Calculated properties

At the r2SCAN+U level, ZnMnSnO₄ (P4₁22) shows an average QTAIM charge of Zn of 1.34 e, an average QTAIM charge of Mn of 1.51 e, an average QTAIM charge of Sn of 2.52 e and an average QTAIM charge of O of -1.34 e.